Hf$_2$PbC (P6$_3$/mmc) by WC → electronic density of states near the Fermi level (within about 0.2 eV) 0.382 states/eV per atom